First-principles data

When a Zn atom (bonded to 4 O; 3.58 Å from the defect) at interstitial H (charge -1; as a hydroxyl; nearest metals Zn at 2.4 Å, Zn at 2.4 Å, Zn at 2.4 Å, Ga at 2.6 Å and In at 2.7 Å) in amorphous In-Ga-Zn-O (In:Ga:Zn = 5:1:6) is calculated with LAK on r2SCAN geometries (remark: such values missed their lab check; a learned potential made the glass; it may ionize in a larger cell; metals trap two of the electrons, and in HSE06 such forms are almost never as stable as charge +1; includes a lasting rearrangement of the glass), the ⁶⁷Zn quadrupole coupling C_Q (eQV_zz/h) is 16.8 MHz. When a Zn atom (neighbours O at 1.86, 1.98, 2.05 and 2.12 Å; nearest metal Ga at 2.50 Å; 2.67 Å from the defect) at an O vacancy (charge +2; the missing O was bonded to 1 Ga and 2 Zn; nearest metals Zn at 2.0 Å, Zn at 2.7 Å, Ga at 2.7 Å, Zn at 2.8 Å and Zn at 3.0 Å) in amorphous Ga-Zn-O with Ga:Zn = 1:5 is calculated with r²SCAN (remark: such values missed their lab check; a learned potential made the glass; includes a lasting rearrangement of the glass), the ⁶⁷Zn quadrupole coupling C_Q (eQV_zz/h) is -31.8 MHz and the asymmetry parameter of the nuclear quadrupole interaction is 0.38.